First-principles data

[PBEsol on HSE06 geometries] wurtzite gallium mononitride, interstitial iron, charge +3, spin 5/2, about C3v symmetry, nucleus: Ga with 4 N at 1.93 to 2.05 Å, 3.99 Å from the atom with the most spin, mean of 3 alike: quadrupole coupling eQVzz/h of ⁶⁹Ga = 31.7 MHz, net spin on the atom (in its Voronoi cell) = 0.021 electrons